Calculated properties

compound; symmetry; case; theory; result
MnFe3Al2; No. 65; -; r²SCAN; bulk modulus 129 GPa
Sr2Sn; No. 62; -; HSE; "calculated smallest direct gap 0.53 eV; calculated fundamental gap including spin–orbit effects 0.50 eV"
stannite CuZn2InS4; No. 121; -; the study of doping limits (r2SCAN, against HSE06's band edges); "E_C − E_F at the n-type doping limit 0.434 eV; p-type pinning level E_pin − E_VBM 0.43 eV"
Na2CdGeS4; No. 82; -; HSE; net magnetization 0.00 μB/atom
MgInCrS4; No. 74; -; r²SCAN; "crystal elongation from the Wulff construction 1.25; flatness of the equilibrium crystal habit 1; ⟨γ⟩_Wulff 0.599 J/m^2; formation energy ΔE_f for a 5 nm crystallite -1.014 eV/atom"
Ti3SnO8; No. 71; -; G0W0@r2SCAN; calculated difference between the direct and fundamental G0W0 band gaps without excitonic effects 0.00 eV
MnFeGa; Pnma; -; r²SCAN; "density ρ 7.57 g/cm³; formation energy with respect to competing phases 12 meV atom⁻¹; cohesive energy 3.73 eV/atom; N(E_F) 0.40 per eV per atom"
Ag3AsSe4; Pmn21; (010) surface; the study of adsorption in HSE06 (starting from r2SCAN+rVV10's structures); "ΔE_O* (HSE06) 2.57 eV; ΔE_S* (HSE06) 1.06 eV; HSE06 adsorption energy difference ΔE_O* − ΔE_S* 1.51 eV"
ScSbSe3; No. 160; -; vdW-DF3-opt2; net magnetization 0.00 μB/atom
ScMn2; No. 63; (010) surface plane; r²SCAN; WF 3.61 eV
ordered CdSe0.75S0.25; No. 25; -; r2SCAN+rVV10; calculated energy band gap 1.09 eV
La3ZnAlS7; No. 173; -; r²SCAN; bulk modulus 59 GPa
Zr4BN2; No. 12; (001) surface plane, slab: large; the study of adsorption in BEEF-vdW (on RPBE's structures); Bayesian error estimate for the CO adsorption energy (BEEF-vdW) 0.29 eV
Li2MnZrO4; No. 119; -; r2SCAN+U; calculated energy band gap 1.98 eV
Hf6C2N3; No. 162; -; r²SCAN; "density ρ 13.21 g/cm³; formation energy with respect to competing phases 114 meV atom⁻¹; cohesive energy 7.56 eV/atom; N(E_F) 0.25 per eV per atom"
CaPdAl; No. 57; -; r²SCAN; bulk modulus 68 GPa